Au₃Cu in P6₃/mmc, no. 194 by AM05 → density of states within about 0.2 eV of the Fermi level 0.284 states/eV per atom
Ag₃AuPt₂ in P4/mmm, no. 123, at 3 GPa by DFT-LDA → density of states within about 0.2 eV of the Fermi level 0.455 states/eV per atom
LuP₂Ru₂ in I4/mmm, no. 139 by r2SCAN meta-GGA → density of states within about 0.2 eV of the Fermi level 0.345 states/eV per atom, shear modulus (Hill average) 108.7 GPa, Young's modulus (Hill average) 273.6 GPa, elastic constant C11 345.5 GPa, elastic constant C12 135.1 GPa, elastic constant C13 109.7 GPa
WNb2C3 in Amm2, on the lattice of WMo2C3 by r2SCAN meta-GGA → density of states within about 0.2 eV of the Fermi level 0.529 states/eV per atom, Drude plasma energy (mean over directions) 4.644 eV, resistivity times mean free path, ρλ (mean over directions) 9.991 10⁻¹⁶ Ω m²
Ge₂W₃Zr in I4mm, no. 107 by MVS → density of states within about 0.2 eV of the Fermi level 0.309 states/eV per atom
RhIrAl2 in Fm-3m by r2SCAN+rVV10 → density of states within about 0.2 eV of the Fermi level 0.304 states/eV per atom, mean Fermi velocity 4.579 10⁵ m/s
Ti4C5 in I4/m by SCAN → density of states within about 0.2 eV of the Fermi level 0.346 states/eV per atom
CuLaNiSi in P6₃mc, no. 186, at the lattice parameters of SrNiCuSi by r2SCAN meta-GGA → density of states within about 0.2 eV of the Fermi level 0.702 states/eV per atom
GeSSc₂Te₃ in R3m, no. 160 by rev-vdW-DF2 → density of states within about 0.2 eV of the Fermi level 0.248 states/eV per atom
Nb3Mo2Rh in P4/mmm by DFT (PBEsol) → density of states within about 0.2 eV of the Fermi level 0.689 states/eV per atom, shear modulus (Hill average) 74.62 GPa, Young's modulus (Hill average) 202.3 GPa, elastic constant C11 387.4 GPa, elastic constant C12 173.6 GPa, elastic constant C13 143.3 GPa
L10 IrV by GW (G0W0@PBE) → density of states within about 0.2 eV of the Fermi level 0.950 states/eV per atom, mean Fermi velocity 4.683 10⁵ m/s
ordered Hf₀.₅Ti₀.₅C in Pmmn, no. 59 by DFT (PBEsol) → density of states within about 0.2 eV of the Fermi level 0.149 states/eV per atom, shear modulus (Hill average) 181.1 GPa, Young's modulus (Hill average) 438.8 GPa, Poisson's ratio (Hill average) 0.212, longitudinal speed of sound in a polycrystal 7.273 km/s, transverse speed of sound in a polycrystal 4.398 km/s